- amorphous ZrSi (a-ZrSi), quenched from the liquid, stationary atoms: r²SCAN + Kubo-Greenwood on PBEsol geometries (remark: this method missed its lab check on glasses; a learned potential made the glass) residual resistivity 203 μΩ cm
- nickel monosilicide (space group Pnma, No. 62), randomly placed Ni atoms on Si sites, 12.0 defects per 100 lattice sites, i.e. 24% of the Si sublattice, static lattice, directionally averaged: PBEsol + Kubo-Greenwood (remark: not checked against measurements; the lattice partly rebuilt itself on relaxing; a cell changed shape, which a film might not allow) residual resistivity ρ_0 83.9 μΩ cm, residual electrical resistivity normalized by defect concentration 7.0 μΩ cm per % of sites
- tantalum mononitride (space group P-6m2, No. 187), randomly placed Al atoms on Ta sites, 5.9 defects per 100 lattice sites, i.e. 12% of the Ta sublattice, static lattice, directionally averaged: PBEsol + Kubo-Greenwood (remark: not checked against measurements; unreliable and perhaps mostly an artifact, as the method gives even the perfect crystal a sizable resistivity; the host has few or slow carriers, so it may be off severalfold) residual resistivity ρ_0 408 μΩ cm, residual electrical resistivity normalized by defect concentration 69 μΩ cm per % of sites
- titanium (space group P63/mmc, No. 194), randomly placed interstitial H atoms, mean over directions with stationary atoms, 6.2 defects for every 100 sites of the host lattice: LDA + Kubo-Greenwood on PBEsol geometries (remark: not checked against measurements; the extrapolation to zero broadening is over 20% unsure; may be somewhat high, as the method gives the perfect crystal a resistivity too) residual resistivity ρ_0 32.4 μΩ cm, residual electrical resistivity normalized by defect concentration 5.2 μΩ cm per % of sites